Calculated properties

- TiN (Fm-3m), Ru migration by the vacancy mechanism, on N's site, paired with a vacancy of N, rich limits set by the pure elements or spontaneous vacancies, ignoring other compounds: RPBE on r2SCAN geometries (remark: the same calculation in r2SCAN missed its lab check; diffusion in real samples may be far faster) diffusion activation energy at the equilibrium vacancy concentration under Ti-rich conditions 2.32 eV, diffusion activation energy at the equilibrium vacancy concentration under N-rich conditions 4.09 eV
- wurtzite AlN with Sc on 16.7% of the cation sites, stress-free, one quasi-random Al40Sc8N48 cell, uniform polarization reversal through the layered hexagonal structure: PBEsol (remark: the same calculation in r2SCAN+rVV10 missed its lab check; real films switch at far lower fields) intrinsic switching field from the maximum slope of the energy path, forward 17.3 MV/cm, intrinsic Ec from the steepest slope of the path (backward) 17.4 MV/cm
- InGaZnO4 (amorphous, low density, 5.24 g/cm³), 16 non-hydroxyl O atoms (those within 4 Å of the defect) at an O vacancy holding two H (charge +2; as one H on metal and a hydroxyl; the missing O was bonded to 1 In, 1 Ga and 1 Zn; nearest metals Ga at 1.6 Å, Zn at 2.0 Å, Zn at 3.0 Å, In at 3.0 Å and In at 3.6 Å): r2SCAN (remark: not checked against measurements; a learned potential made the glass; without the cell's charged background, about 0.2 eV higher per unit of positive charge) average O 1s XPS binding-energy shift (initial-state approximation, referenced to the same atoms without the defect) 0.18 eV
- Ru at the Σ5 (210)[001] symmetric tilt grain boundary in bcc Mo, one solute atom per 0.89 nm²: r2SCAN (remark: this method missed its lab check) solute segregation energy to the lowest-energy site from a substitutional site in bulk Mo (negative if bound) -0.97 eV